Computed values

[PBEsol] B20 NiSi (P213), Cu substituting for Ni, 12.5% Cu: density of states within about 0.4 eV of the Fermi level = 0.399 states/eV per atom